Computed values

| Formula | Space group | Case | Functional | Calculated band gap [eV] |
|---|---|---|---|---|
| CdZn3Hg2S5Se | Cm | +2.4% biaxial strain in the (001) plane | r2SCANh+SOC | 1.4 |